crystal, case, method, remark, initial-state O 1s core-level binding energy shift relative to the O average in the defect-free film [eV], "O 1s BE shift (initial state only, same atom, defective minus pristine) [eV]"
amorphous InGaZnO4, "O atom (bonded to 2 In and 1 Ga; 4.00 Å from the defect) at an O vacancy (charge +2; the missing O was bonded to 2 In and 1 Zn; nearest metals In at 2.2 Å, Ga at 2.4 Å, Zn at 2.7 Å, Ga at 3.0 Å and In at 3.0 Å)", r²SCAN, "not checked against measurements; a learned potential made the glass; without the cell's charged background, about 0.2 eV higher per unit of positive charge; with the core hole its sign may differ", -0.13, -0.30
"In-Ga-Zn oxide (amorphous, 2:1:1 metal atomic ratio)", "O atom (neighbours Ga at 1.88 Å (which has 4 O), In at 2.12 Å (5 O), In at 2.27 Å (6 O), In at 2.51 Å (5 O); 2.84 Å from the defect) at an O vacancy holding one H (charge +1; as H on metal; the missing O was bonded to 3 In and 1 Ga; nearest metals In at 2.0 Å, Ga at 2.0 Å, In at 2.7 Å, In at 3.3 Å and Ga at 3.6 Å)", r²SCAN, "not checked against measurements; a learned potential made the glass; without the cell's charged background, about 0.2 eV higher per unit of positive charge; with the core hole its sign may differ", 0.65, 0.65
"In-Ga-Zn oxide (amorphous, 1:3:2 metal atomic ratio)", "O atom (bonded to 3 Ga and 1 Zn; 2.89 Å from the defect) at an O vacancy holding two H (charge +2; as one H on metal and a hydroxyl; the missing O was bonded to 1 Ga and 3 Zn; nearest metals Ga at 1.7 Å, Zn at 2.1 Å, Zn at 2.2 Å, Zn at 2.7 Å and Ga at 3.0 Å)", r²SCAN, "not checked against measurements; a learned potential made the glass; includes a lasting rearrangement of the glass; without the cell's charged background, about 0.2 eV higher per unit of positive charge; with the core hole its sign may differ", 1.04, 0.21
"In-Ga-Zn oxide (amorphous, 1:1:2 metal atomic ratio)", "O atom (bonded to 1 In and 2 Ga; 2.95 Å from the defect) at interstitial H (charge +1; as a hydroxyl; nearest metals Zn at 2.6 Å, In at 2.6 Å, In at 2.8 Å, Zn at 2.8 Å and Ga at 3.0 Å)", r²SCAN, "not checked against measurements; a learned potential made the glass; without the cell's charged background, about 0.2 eV higher per unit of positive charge; with the core hole its sign may differ", -0.02, -0.20
amorphous Ga-Zn oxide (Ga:Zn = 1:2), "O atom (bonded to 1 Ga and 2 Zn; 3.27 Å from the defect) at an O vacancy (charge +2; the missing O was bonded to 2 Ga and 2 Zn; nearest metals Ga at 2.1 Å, Zn at 2.4 Å, Zn at 2.8 Å, Ga at 3.0 Å and Zn at 3.4 Å)", r²SCAN, "not checked against measurements; a learned potential made the glass; includes a lasting rearrangement of the glass; without the cell's charged background, about 0.2 eV higher per unit of positive charge; with the core hole its sign may differ", -0.33, 0.16
"In-Ga-Zn oxide (amorphous, 10:1:1 metal atomic ratio)", "O atom (bonded to 2 In and 1 Ga; 3.19 Å from the defect) at an O vacancy (charge 0; the missing O was bonded to 3 In; nearest metals In at 1.4 Å, In at 2.1 Å, In at 2.2 Å, In at 3.2 Å and In at 3.6 Å)", r²SCAN, not checked against measurements; a learned potential made the glass; with the core hole its sign may differ, -0.07, 0.03
"In-Ga-Zn oxide (amorphous, 3:1:1 metal atomic ratio)", "O atom (bonded to 3 In; 2.06 Å from the defect) at an O vacancy holding two H (charge +2; as one H on metal and a hydroxyl; the missing O was bonded to 1 In and 3 Zn; nearest metals In at 2.0 Å, Zn at 2.1 Å, Zn at 2.3 Å, Zn at 2.8 Å and Zn at 3.1 Å)", r²SCAN, "not checked against measurements; a learned potential made the glass; without the cell's charged background, about 0.2 eV higher per unit of positive charge; with the core hole its sign may differ", -0.18, 0.24
"In-Ga-Zn oxide (amorphous, 4:2:3 metal atomic ratio)", "O atom (bonded to 3 In and 1 Zn; 3.95 Å from the defect) at an O vacancy (charge 0; the missing O was bonded to 4 In; nearest metals In at 2.2 Å, In at 2.2 Å, In at 2.4 Å, In at 2.4 Å and In at 3.1 Å)", r²SCAN, not checked against measurements; a learned potential made the glass; with the core hole its sign may differ, 0.43, 0.23